DFT results

According to a learned potential (on structures that it relaxed and DFT didn't), Mg2SbN3 (P42/mnm) (ion: Mg, by: vacancy, directions: 1) has an E_m(V_Mg) along the lowest-barrier path (MLIP) of 1.29 eV.